First-principles data

Task: estimate the PET-OMat-S (machine-learned potential) result for monoclinic Si7 Sn1 (Pm) ((001) biaxial strain, ε = -1%).
Answer: strain energy E_s 2.360 meV atom⁻¹ and direction-averaged in-plane stress σ_ip (positive for tension) -1.724 GPa

Q: What does PET-MAD-S 1.6 (machine-learned potential) give for wurtzite HgS (uniaxially strained by -1.2% along [11-20])?
A: The strain energy E_s is 0.468 meV atom⁻¹ and the uniaxial normal stress (compression negative) is -0.452 GPa.

Q: What does PET-MAD-S 1.6 (machine-learned potential) give for tetragonal Ge1 Si7 (P-4m2) ((001) biaxial strain, ε = -3%)?
A: The strain energy E_s is 17.96 meV atom⁻¹ and the direction-averaged in-plane stress σ_ip (positive for tension) is -4.860 GPa.

Task: estimate the AM05 result for TaSiC2 (P3m1) (+0.5% biaxial strain in the (0001) plane).
Answer: strain energy E_s 0.753 meV atom⁻¹ and direction-averaged in-plane stress σ_ip (positive for tension) 2.095 GPa

Q: What does GFN1-xTB (tight binding) give for orthorhombic Al1 Ga4 P5 (Imm2) (under biaxial strain of -3.6% in the (001) plane, other dimensions fixed)?
A: The strain energy E_s is 30.52 meV atom⁻¹ and the direction-averaged in-plane stress σ_ip (positive for tension) is -6.661 GPa.

Task: estimate the DFT-PBE result for hexagonal Ag1 Ge1 Y1 (P-62m) (uniaxially strained by -3% along [11-20]).
Answer: strain energy E_s 7.215 meV atom⁻¹ and uniaxial normal stress (compression negative) -3.756 GPa

Q: What does DFT-PBEsol give for gray antimony (Sb) (under biaxial strain of +2.25% in the (0001) plane, other dimensions fixed)?
A: The strain energy E_s is 11.43 meV atom⁻¹ and the direction-averaged in-plane stress σ_ip (positive for tension) is 2.651 GPa.

Q: What does SevenNet-l3i5 (machine-learned potential) give for orthorhombic Ba2 O9 Sr1 Ti3 (Cmmm) (uniaxially strained by +1.6% along [100], zero transverse strain)?
A: The strain energy E_s is 2.986 meV atom⁻¹ and the uniaxial normal stress (compression negative) is 4.587 GPa.

Q: What does MACE-MPA-0 (machine-learned potential) give for tetragonal Cu1 Nd2 O4 (I4/mmm) (uniaxially strained by +1.5% along [001], zero transverse strain)?
A: The strain energy E_s is 2.022 meV atom⁻¹ and the uniaxial normal stress (compression negative) is 3.044 GPa.

Q: What does DFT-PBEsol give for monoclinic O4 Ti1 Zr1 (Pc) (+5.4% [001]/[010] shear strain)?
A: The strain energy E_s is 7.807 meV atom⁻¹ and the σ_shear is 4.234 GPa.

Task: estimate the DFT (LDA) result for tetragonal Al1 Ga1 P2 (P-4m2) (uniaxially strained by +1.5% along [001]).
Answer: strain energy E_s 1.269 meV atom⁻¹ and uniaxial normal stress (compression negative) 1.407 GPa

Q: What does DFT-PBE give for chalcopyrite AgAlSe2 ((110) biaxial strain, ε = -1.5%)?
A: The strain energy E_s is 3.027 meV atom⁻¹ and the direction-averaged in-plane stress σ_ip (positive for tension) is -1.260 GPa.

Q: What does MACE-MPA-0 (machine-learned potential) give for monoclinic Se10 Ta3 V1 (Cm) ((001) biaxial strain, ε = +1%) (remark: doubtful: it relaxed to a cell whose proportions differ from the given one's by over 8%)?
A: The strain energy E_s is 0.788 meV atom⁻¹ and the direction-averaged in-plane stress σ_ip (positive for tension) is 0.407 GPa.

Q: What does DFT-PBEsol give for cubic Cs1 O6 W2 (Fd-3m) ((001) biaxial strain, ε = -1%)?
A: The strain energy E_s is 2.589 meV atom⁻¹ and the direction-averaged in-plane stress σ_ip (positive for tension) is -2.579 GPa.

Q: What does DFT-PBE give for monoclinic Hf1 O8 Si3 (C2) (uniaxially strained by +0.8% along [001])?
A: The strain energy E_s is 0.055 meV atom⁻¹ and the uniaxial normal stress (compression negative) is 0.295 GPa.

Q: What does DFT-PBEsol give for rhombohedral Ge1 Si13 (R3m) ((0001) biaxial strain, ε = +3.6%)?
A: The strain energy E_s is 32.59 meV atom⁻¹ and the direction-averaged in-plane stress σ_ip (positive for tension) is 6.793 GPa.

Q: What does MACE-MPA-0 (machine-learned potential) give for monoclinic Ge3 Ni4 Si1 (Pm) ((100) biaxial strain, ε = -0.8%)?
A: The strain energy E_s is 0.819 meV atom⁻¹ and the direction-averaged in-plane stress σ_ip (positive for tension) is -1.241 GPa.

Q: What does DFT-PBEsol give for tetragonal Ga1 In1 N2 (P-4m2) (uniaxially strained by +2% along [100])?
A: The strain energy E_s is 3.113 meV atom⁻¹ and the uniaxial normal stress (compression negative) is 3.864 GPa.

Q: What does PET-OMat-S (machine-learned potential) give for In2AlGaN4 (Cm) (+1% biaxial strain in the (100) plane, other dimensions held)?
A: The strain energy E_s is 2.912 meV atom⁻¹ and the direction-averaged in-plane stress σ_ip (positive for tension) is 3.387 GPa.

Q: What does DFT (LDA) give for cubic F3 In1 (Pm-3m) ((001) biaxial strain, ε = -1.2%)?
A: The strain energy E_s is 4.461 meV atom⁻¹ and the direction-averaged in-plane stress σ_ip (positive for tension) is -3.575 GPa.

Q: What does PET-OMat-S (machine-learned potential) give for Ta2WMo2 (Fmmm) (-1.5% biaxial strain in the (001) plane)?
A: The strain energy E_s is 8.081 meV atom⁻¹ and the direction-averaged in-plane stress σ_ip (positive for tension) is -5.300 GPa.

Q: What does PET-OMAD-S (machine-learned potential) give for orthorhombic O4 Si1 Sn1 (Cmmm) (under biaxial strain of +2.4% in the (001) plane, other dimensions fixed)?
A: The strain energy E_s is 16.92 meV atom⁻¹ and the direction-averaged in-plane stress σ_ip (positive for tension) is 10.57 GPa.

Task: estimate the DFT-PBE result for tetragonal As1 Ta1 (I4_1md) ((001) biaxial strain, ε = +0.5%).
Answer: strain energy E_s 0.839 meV atom⁻¹ and direction-averaged in-plane stress σ_ip (positive for tension) 1.499 GPa

Q: What does DFT (LDA) give for 3R-MoS2 (R3m) ((0001) biaxial strain, ε = +0.75%)?
A: The strain energy E_s is 1.532 meV atom⁻¹ and the direction-averaged in-plane stress σ_ip (positive for tension) is 2.170 GPa.

Task: estimate the DFT-PBEsol result for monoclinic Cd2 S1 Se2 Zn1 (Cm) ((100) biaxial strain, ε = +2%).
Answer: strain energy E_s 4.481 meV atom⁻¹ and direction-averaged in-plane stress σ_ip (positive for tension) 1.488 GPa

Q: What does MACE-MPA-0 (machine-learned potential) give for a sheet of MoSSe (+0.8% uniaxial strain in its plane, at right angles to a shortest lattice vector)?
A: The strain energy E_s is 0.782 meV atom⁻¹ and the 2D uniaxial stress σ (positive in tension) is 1.012 N/m.

Task: estimate the MACE-MPA-0 (machine-learned potential) result for Sr3HfTi2O9 (Cmmm) (-2% biaxial strain in the (001) plane).
Answer: strain energy E_s 12.32 meV atom⁻¹ and direction-averaged in-plane stress σ_ip (positive for tension) -8.002 GPa

Task: estimate the PET-OMat-S (machine-learned potential) result for tetragonal Mo2 N1 (I4_1/amd) ((001) biaxial strain, ε = -0.5%).
Answer: strain energy E_s 0.998 meV atom⁻¹ and direction-averaged in-plane stress σ_ip (positive for tension) -2.686 GPa

Q: What does SevenNet-l3i5 (machine-learned potential) give for wurtzite HgTe (P63mc) (+2.4% biaxial strain in the (11-20) plane, other dimensions held)?
A: The strain energy E_s is 9.635 meV atom⁻¹ and the direction-averaged in-plane stress σ_ip (positive for tension) is 1.655 GPa.

Q: What does DFT (LDA) give for trigonal Mo1 S2 Se2 Ti1 (P3m1) (uniaxially strained by +1.5% along [11-20], zero transverse strain)?
A: The strain energy E_s is 2.215 meV atom⁻¹ and the uniaxial normal stress (compression negative) is 2.564 GPa.

Q: What does MACE-MPA-0 (machine-learned potential) give for hexagonal Cr1 Mn1 O6 Y2 (P-6m2) (under biaxial strain of +2.4% in the (10-10) plane, other dimensions fixed)?
A: The strain energy E_s is 14.95 meV atom⁻¹ and the direction-averaged in-plane stress σ_ip (positive for tension) is 7.274 GPa.

Task: estimate the PET-OMAD-S (machine-learned potential) result for trigonal Mg1 Se2 Zn1 (P3m1) ((0001) biaxial strain, ε = +0.8%).
Answer: strain energy E_s 0.905 meV atom⁻¹ and direction-averaged in-plane stress σ_ip (positive for tension) 0.739 GPa